[HSE06 hybrid DFT] Sc2YN3 (Immm), (010) surface plane, thickness t = 7.0 Å: calculated band gap = 1.25 eV
[r2SCAN meta-GGA] Si3H, sheet, with F for the outermost H: calculated band gap = 1.11 eV
[rev-vdW-DF2] ordered LiMgAs0.25P0.75 (P-43m): hole mass (harmonic mean over directions) = 0.355 m_e
[DFT (PBEsol)] ScTlCaN2 (R3m), (11-20) surface plane, thickness t = 5.1 Å: surface energy = 1.44 J/m²
[RPBE] zinc-blende iron mononitride (F-43m), (110) surface plane, thickness t = 22.1 Å (remark: doubtful): density of states within about 0.2 eV of the Fermi level = 0.578 states/eV per atom
[DFT-LDA] LaTi3Si4 (Pm): density of states within about 0.4 eV of the Fermi level = 0.599 states/eV per atom
[MACE-MPA-0 (machine-learned potential)] ordered Ge0.4Si0.6 (Imm2), V_Si⁰ center (site 3 of 6), 30-atom supercell, Ge-rich conditions: formation energy = 2.42 eV
[HSE06@PBE] TlCsClI (P4mm), (110) surface plane, thickness t = 6.8 Å: electron affinity = 1.32 eV
[r2SCAN meta-GGA] ordered Sn0.5Ge0.5S0.5Te0.5 (R3m), Se_Te center, 1 of 7 replaced: substitution energy = -0.29 eV
[DFT-LDA] ordered LiTa0.5Nb0.5N2 (C2/m): lattice constant a = 10.04 Å, lattice constant b = 3.053 Å, lattice constant c = 5.287 Å, density = 7.153 g/cm³, mean distance to the nearest neighbour = 2.116 Å, β of the conventional cell = 100.1 °
[DFT-LDA] Cd3SSe2 (Cm), As substituting for S (site 1 of 2), 1 in 6 (remark: doubtful: the moment doesn't fit the electron count, so bands are partly filled on this k-mesh): net spin moment of the cell = 0.750 μB, largest spin moment on one atom = 0.155 μB
[GFN1-xTB (tight binding)] MoZrS4 (P-6m2), S_Mo⁰ center, supercell of 24 atoms (remark: doubtful: it relaxed to a cell whose proportions differ from the given one's by over 8%): density of states within about 0.4 eV of the Fermi level = 0.338 states/eV per atom
[r2SCAN meta-GGA] ordered Ge0.9Si0.1 (R3m): calculated widest gap near the Fermi level = 0.531 eV, calculated gap between filled and empty levels = 0.531 eV
[SevenNet-0 (machine-learned potential)] ordered ZnSn0.5Ge0.5O3 (R3): shear modulus (Hill average) = 29.58 GPa, Young's modulus (Hill average) = 83.10 GPa, highest zone-centre vibration of the computed cell = 607.3 cm⁻¹, energy of mixing from ZnGeO3 and ZnSnO3 in the R-3 structure = 10.90 meV/atom
[DFT (PBE)] ordered CdS0.6Se0.4 (R3m), (11-20) surface plane, thickness t = 6.4 Å: electron affinity = 4.18 eV
[DFT (PBEsol)] Mg3ZnO4 (Pm-3m): calculated widest gap near the Fermi level = 2.222 eV, calculated gap between filled and empty levels = 2.222 eV